We ran DFT (PBE) on Ag (space group P6/mmm) and found that its DOS within ~0.2 eV of EF is 0.268 states/eV per atom and its average Fermi velocity is 13.12 10⁵ m/s.
We ran SCAN on TiSiO4 (space group No. 65) and found that its orientationally averaged effective hole mass (harmonic average) is 1.712 mₑ.
We ran r2SCAN meta-GGA on ScBN2 (space group P3m1) (on the lattice of AlBN2) (remark: doubtful) and found that its electron band mass is 0.61 mₑ.
When HfZrO4 (space group P-4m2) (-2% uniaxial strain along [100]) is calculated with PET-OMAD-S (machine-learned potential), the strain-induced change in total energy is 3.452 meV/atom and the uniaxial stress (tension positive) is -5.073 GPa.
We ran DFT (PBEsol) on MnAu (space group No. 129) (remark: not the ground state) and found that its volume per atom is 15.4 Å^3/atom.
We ran DFT-LDA on Sb7GaAs8 (space group No. 6) (same cell size and shape as In7GaAs8) and found that its DOS within ~0.4 eV of EF is 0.377 states/eV per atom.
We ran HSEsol on MoCrO6 (space group No. 11) and found that its calculated lowest direct bandgap is 3.018 eV.
We ran AM05 on TiWMoRuO8 (space group No. 6) and found that its DOS within ~0.4 eV of EF is 0.427 states/eV per atom.
When AlBiO3 (perovskite, R3c) is measured, the density is 8.201 g/cm³ (from unit-cell volume). When AlBiO3 (space group No. 160) is calculated with r2SCAN meta-GGA, the cell parameter a is 5.369 angstrom, the unit-cell parameter c is 6.717 angstrom, the mass per unit volume is 8.435 g cm⁻³, the mean distance to the closest neighbouring atom is 1.941 angstrom and the minimum distance from O to its nearest neighbors is 1.862 angstrom.
We ran HSE06@PBE on GaAl2Sb3 (space group Imm2) (-2% uniaxial strain along [010]) and found that its calculated lowest direct bandgap is 1.270 eV.
When Ga2In2N3As (space group No. 156) (under an applied pressure of 2 GPa) is calculated with PBE+D3(BJ), the volume per atom is 15.7 Å^3/atom.
When CGeSi4 (space group Imm2) (+3% uniaxial strain along [100], other dimensions held) is calculated with SevenNet-l3i5 (machine-learned potential) (remark: doubtful: it relaxed to a cell whose proportions differ from the given one's by over 8%), the strain-induced change in total energy is 7.978 meV/atom and the uniaxial stress (tension positive) is 4.836 GPa.
When defect chalcopyrite Ga2HgSe4 ((110) biaxial strain, ε = -2%) is calculated with DFT (PBEsol), the electron band mass is 0.10 mₑ.
When InGa4As5 (space group I-4m2) (-3% biaxial strain in the (110) plane) is calculated with DFT (PBEsol), the cell parameter a is 4.058 angstrom, the unit-cell parameter c is 27.93 angstrom, the mass per unit volume is 5.557 g cm⁻³, the mean distance to the closest neighbouring atom is 2.449 angstrom, the minimum distance from In to its nearest neighbors is 2.572 angstrom and the longest center-to-vertex distance in the In coordination polyhedron is 2.572 angstrom.
We ran PET-MAD-S 1.6+D3(BJ) (machine-learned potential) on TiSn4S8Se2 (space group P3m1) and found that its bulk modulus K is 38 GPa.
We ran DFT (PBE) on ZrVTi2Si4 (space group Pmm2) and found that its volume per atom is 15.5 Å^3/atom.